Computed values

r²SCAN predicts that orthorhombic Ni3Sm2Si5 [Ibam, no. 72] has a Sm 5d PDOS per atom integrated over occupied states of 2.5, an occupied Sm 5d band centre relative to E_F of -3.24 eV, a Ni 3d PDOS per atom integrated over occupied states of 8.9, an occupied Ni 3d band centre relative to E_F of -2.70 eV, a Si 3p PDOS per atom integrated over occupied states of 2.9 and an occupied Si 3p band centre relative to E_F of -4.10 eV.

r2SCAN+rVV10 predicts that Cu4GaTe5 [R3m] has an average atomic basin volume of copper from Bader analysis of 16.3 Å3, an average atomic basin volume of gallium from Bader analysis of 18.7 Å3 and an average atomic basin volume of tellurium from Bader analysis of 34.1 Å3.

r²SCAN gives Sc3TaMn8 [P1] a worst-axis ρ_0λ of 40.1 ×10⁻¹⁶ Ω m² and a current spin polarisation P of -20 %.

r²SCAN predicts that tetragonal Zn2V [I4/mmm, no. 139] has an interband contribution to ε_2 at 3 eV of 22 and an interband contribution to ε_2 at 5 eV of 7.5.

r2SCAN+rVV10 shifted to the HSE06 gap gives monoclinic NaRb2AsBr6 [P21/c, no. 14] a long-wavelength index of refraction of 2.03, an ε_∞ of 4.10, a refractive index at a wavelength of 589 nm of 2.14, an optical anisotropy Δn in the long-wavelength limit of 0.005, a refractive-index anisotropy at 589 nm of 0.005 and an Abbe's number of 12.

r²SCAN gives orthorhombic Au6TiSc [Pmm2, no. 25] an absolute value of the nuclear quadrupole coupling constant of titanium of 9.29 MHz and a max. NQR freq. (Ti) of 1.99 MHz.

r²SCAN gives monoclinic W5Nb5Ta2 [C2/m, no. 12] a shear modulus of elasticity of 65.7 GPa, a Young's modulus (Y) of 180 GPa, a Poisson's ratio ν of 0.37, a density of 14.2 g/cc, a K of 230 GPa and a universal elastic anisotropy (A_U) of 0.36.

r²SCAN predicts that orthorhombic Ga2Zn2Hf3 [Immm, no. 71] has a real relative permittivity (n² − k²) at 633 nm of 2.7 and an imaginary part of the dielectric function at 633 nm of 15.

r²SCAN gives tetragonal ZnCoLa2N [P4/mmm, no. 123] a nearest-neighbour bond length d(Co–N) of 1.84 Å, a nearest-neighbour bond length d(La–N) of 2.64 Å and a nearest-neighbour bond length d(La–Zn) of 3.21 Å.

r2SCAN+rVV10 gives orthorhombic TeSe [Pmmn, no. 59] a density of 5.07 g/cc.

r²SCAN predicts that cubic GaCuIrNi [F-43m, no. 216] has a ratio of absorption cross-section to particle volume for a small sphere suspended in water at wavelengths of 400 to 700 nm of 17 μm²/μm³ and a ratio of absorption cross-section to particle volume for a small sphere suspended in water at wavelengths of 700 to 1350 nm of 5.1 μm²/μm³.

r²SCAN gives Mg2NiIrGe2 [Ibam] an average atomic basin volume of magnesium from Bader analysis of 6.3 Å3, an average atomic basin volume of nickel from Bader analysis of 13.9 Å3, an average atomic basin volume of iridium from Bader analysis of 22.0 Å3 and an average atomic basin volume of germanium from Bader analysis of 24.9 Å3.

r²SCAN predicts that VCr3Al2 [P4mm] has a mean imaginary part of the interband dielectric function from 800 to 2500 nm of 18.

r²SCAN predicts that trigonal AgPd2Mg6 [P-3m1, no. 164] has an unscreened Drude ħω_p of 7.27 eV, a lowest bare plasma energy over all polarisations of 6.95 eV, a lowest plasmon frequency of 11.53 eV, a LSPR quality factor −ε′/ε″ (λ = 633 nm) of 0.43, a solar energy absorption of an opaque layer of 23 % and a light transmittance τ_v of a 10 nm layer of 27 %.

r²SCAN gives the 189Os Mössbauer spectrum of PaSc2Os3 [P-3m1] a mean isomer shift δ (vs. ¹⁸⁹Ir source) of -1.11 mm/s.

r2SCAN+rVV10 gives CsCaErCl6 [P312] a volume per atom of 35 Å³ per atom.